Calculated properties

MnNi2Au in P4/mmm, No. 123
functional: r2SCAN
unscreened plasma frequency: 5.92 eV
Fermi velocity vF (rms): 4.87 ×10⁵ m/s
interconnect figure of merit ρλ: 9.93 ×10⁻¹⁶ Ω m²
smallest intraband plasma frequency: 5.91 eV
maximum plasma energy ħω_p: 5.93 eV
electrical resistivity times electron mean free path (ρ·λ) for transport along the best axis: 9.72 ×10⁻¹⁶ Ω m²

EuIrP in P213, No. 198
functional: r2SCAN
unscreened plasma frequency: 2.04 eV
Fermi velocity vF (rms): 2.06 ×10⁵ m/s
interconnect figure of merit ρλ: 36.7 ×10⁻¹⁶ Ω m²
spin polarization of the current: -54 %

Ba3Ni4Ga2 in C2/m
functional: r2SCAN
unscreened plasma frequency: 2.80 eV
Fermi velocity vF (rms): 3.30 ×10⁵ m/s
interconnect figure of merit ρλ: 22.4 ×10⁻¹⁶ Ω m²
smallest intraband plasma frequency: 1.52 eV
maximum plasma energy ħω_p: 3.68 eV
electrical resistivity times electron mean free path (ρ·λ) for transport along the best axis: 14.3 ×10⁻¹⁶ Ω m²

Cr5FeIr6 in Immm, No. 71
functional: r2SCAN
unscreened plasma frequency: 3.76 eV
Fermi velocity vF (rms): 2.82 ×10⁵ m/s
interconnect figure of merit ρλ: 10.8 ×10⁻¹⁶ Ω m²
smallest intraband plasma frequency: 3.14 eV
maximum plasma energy ħω_p: 4.67 eV
electrical resistivity times electron mean free path (ρ·λ) for transport along the best axis: 7.24 ×10⁻¹⁶ Ω m²

CaFeRuAs2 in I-4m2, No. 119
functional: r2SCAN
unscreened plasma frequency: 1.73 eV
Fermi velocity vF (rms): 2.92 ×10⁵ m/s
interconnect figure of merit ρλ: 51.2 ×10⁻¹⁶ Ω m²
smallest intraband plasma frequency: 1.54 eV
maximum plasma energy ħω_p: 1.81 eV
electrical resistivity times electron mean free path (ρ·λ) for transport along the best axis: 45.9 ×10⁻¹⁶ Ω m²

YNiGe3 in Cmmm, No. 65
functional: r2SCAN
unscreened plasma frequency: 4.11 eV
Fermi velocity vF (rms): 6.85 ×10⁵ m/s
interconnect figure of merit ρλ: 21.4 ×10⁻¹⁶ Ω m²
smallest intraband plasma frequency: 2.53 eV
maximum plasma energy ħω_p: 4.81 eV
electrical resistivity times electron mean free path (ρ·λ) for transport along the best axis: 15.7 ×10⁻¹⁶ Ω m²

BaAl2Ge2 in I4/mmm
functional: r2SCAN
unscreened plasma frequency: 2.04 eV
Fermi velocity vF (rms): 4.41 ×10⁵ m/s
interconnect figure of merit ρλ: 59.1 ×10⁻¹⁶ Ω m²
smallest intraband plasma frequency: 1.87 eV
maximum plasma energy ħω_p: 2.12 eV
electrical resistivity times electron mean free path (ρ·λ) for transport along the best axis: 57.9 ×10⁻¹⁶ Ω m²

Sc4GeTeSe2 in P2/m, No. 10
functional: r2SCAN
unscreened plasma frequency: 3.55 eV
Fermi velocity vF (rms): 5.14 ×10⁵ m/s
interconnect figure of merit ρλ: 20.9 ×10⁻¹⁶ Ω m²
smallest intraband plasma frequency: 2.80 eV
maximum plasma energy ħω_p: 4.05 eV
electrical resistivity times electron mean free path (ρ·λ) for transport along the best axis: 16.8 ×10⁻¹⁶ Ω m²